gas-phase dissociative electron attachment e⁻ + OsMe2 → OsMe + CH3⁻ by B2GP-PLYP-D3(BJ)//ωB97X-D3(BJ) (remark: not checked against measurements) -> thermochemical reaction threshold ΔE(0 K) 2.75 eV
the gas-phase ion-pair formation e⁻ + InMe2(dmae) → InMe(dmae)⁺ + CH3⁻ + e⁻, dmae: 2-dimethylaminoethoxo by r2SCAN-D4//ωB97X-D3(BJ) (remark: not checked against measurements) -> thermochemical reaction threshold ΔE(0 K) 8.14 eV
electron-impact ion-pair formation from gas-phase YOBr giving YBr⁺ and O⁻ by ωB97M-V//ωB97X-D3(BJ) (remark: not checked against measurements) -> thermochemical reaction threshold ΔE(0 K) 11.68 eV
gas-phase ion-pair formation e⁻ + Al(dmae) → Al⁺ + dmae⁻ + e⁻, dmae: 2-dimethylaminoethoxo by r2SCAN-D4//ωB97X-D3(BJ) (remark: not checked against measurements) -> thermochemical reaction threshold ΔE(0 K) 9.56 eV
ion-pair production in the gas phase (e + Sn(OH)$_{4}$ → Sn(OH)$_{3}$⁺ + OH⁻ + e) by ωB97M-V//ωB97X-D3(BJ) (remark: not checked against measurements) -> thermochemical reaction threshold ΔE(0 K) 10.10 eV
the gas-phase dissociative electron attachment e⁻ + CFCl3 → CFCl2 + Cl⁻ by CCSD(T)//ωB97X-D3(BJ) (remark: not checked against measurements) -> thermochemical reaction threshold ΔE(0 K) -0.33 eV
the gas-phase dissociative ionization e⁻ + TiEtCl2 → TiEtCl⁺ + Cl + 2 e⁻ by ωB97M-V//ωB97X-D3(BJ) (remark: not checked against measurements) -> thermochemical reaction threshold ΔE(0 K) 11.58 eV
the gas-phase dissociative electron attachment e⁻ + WOF2 → WOF + F⁻ by PBE0-D3(BJ)//ωB97X-D3(BJ) (remark: not checked against measurements) -> thermochemical reaction threshold ΔE(0 K) 2.66 eV
electron-attachment-induced fragmentation of vapor-phase ZrCl$_{2}$ into ZrCl⁻ and neutral Cl by PBE0-D3(BJ)//ωB97X-D3(BJ) (remark: not checked against measurements) -> thermochemical reaction threshold ΔE(0 K) 4.32 eV
gas-phase dissociative electron attachment e⁻ + NMe2Pr → (CH3)2NCH2CH2⁻ + CH3, parent molecule: N,N-dimethylpropylamine by PBE0-D3(BJ)//ωB97X-D3(BJ) (remark: not checked against measurements) -> thermochemical reaction threshold ΔE(0 K) 3.59 eV
electron-impact ion-pair formation from gas-phase GeF$_{3}$(NH$_{2}$) giving GeF$_{2}$(NH$_{2}$)⁺ and F⁻ by B2GP-PLYP-D3(BJ)//ωB97X-D3(BJ) (remark: not checked against measurements) -> thermochemical reaction threshold ΔE(0 K) 10.46 eV
gas-phase dissociative electron attachment e⁻ + SnMeBr3 → SnBr3 + CH3⁻ by r2SCAN-D4//ωB97X-D3(BJ) (remark: not checked against measurements) -> thermochemical reaction threshold ΔE(0 K) 2.60 eV
electron-induced loss of a singly charged chlorine cation from gas-phase NbFCl$_{3}$ leaving neutral NbFCl$_{2}$ and 2 free electrons by B2GP-PLYP-D3(BJ)//ωB97X-D3(BJ) (remark: not checked against measurements) -> thermochemical reaction threshold ΔE(0 K) 16.98 eV
gas-phase dissociative ionization e⁻ + GaMe(OEt) → Ga(OEt)⁺ + CH3 + 2 e⁻ by CCSD(T)//ωB97X-D3(BJ) (remark: not checked against measurements) -> thermochemical reaction threshold ΔE(0 K) 9.90 eV
gas-phase dissociative ionization e⁻ + PCl2(OEt) → PCl(OEt)⁺ + Cl + 2 e⁻ by r2SCAN-D4//ωB97X-D3(BJ) (remark: not checked against measurements) -> thermochemical reaction threshold ΔE(0 K) 10.96 eV
the gas-phase dissociative ionization e⁻ + CrMe → Cr + CH3⁺ + 2 e⁻ by r2SCAN-D4//ωB97X-D3(BJ) (remark: not checked against measurements) -> thermochemical reaction threshold ΔE(0 K) 11.98 eV
dissociative electron capture by gaseous SiFClBrI to give SiClBrI + F⁻ by ωB97M-V//ωB97X-D3(BJ) (remark: not checked against measurements) -> thermochemical reaction threshold ΔE(0 K) 3.07 eV
gas-phase dissociative electron attachment e⁻ + GaH3(NCMe) → GaH3⁻ + MeCN, NCMe: acetonitrile by CCSD(T)//ωB97X-D3(BJ) (remark: not checked against measurements) -> thermochemical reaction threshold ΔE(0 K) 0.29 eV
gas-phase ion-pair formation e⁻ + PHMe2 → PMe2⁺ + H⁻ + e⁻ by ωB97M-V//ωB97X-D3(BJ) (remark: not checked against measurements) -> thermochemical reaction threshold ΔE(0 K) 10.39 eV
electron-attachment-induced fragmentation of vapor-phase AsHBr into AsBr⁻ and neutral H by B2GP-PLYP-D3(BJ)//ωB97X-D3(BJ) (remark: not checked against measurements) -> thermochemical reaction threshold ΔE(0 K) 1.34 eV
gas-phase dissociative ionization e⁻ + Sb(vinyl)Cl2 → SbCl2 + C2H3⁺ + 2 e⁻ by ωB97M-V//ωB97X-D3(BJ) (remark: not checked against measurements) -> thermochemical reaction threshold ΔE(0 K) 11.26 eV
electron-attachment-induced fragmentation of vapor-phase FeBr$_{2}$(CO) into FeBr(CO)⁻ and neutral Br by CCSD(T)//ωB97X-D3(BJ) (remark: not checked against measurements) -> thermochemical reaction threshold ΔE(0 K) 1.30 eV
gas-phase dissociative ionization e⁻ + Al(iBu)3 → Al(iBu)2⁺ + iBu + 2 e⁻ by ωB97M-V//ωB97X-D3(BJ) (remark: not checked against measurements) -> thermochemical reaction threshold ΔE(0 K) 8.93 eV
gas-phase dissociative electron attachment e⁻ + GaHEt → GaH + C2H5⁻ by r2SCAN-D4//ωB97X-D3(BJ) (remark: not checked against measurements) -> thermochemical reaction threshold ΔE(0 K) 1.73 eV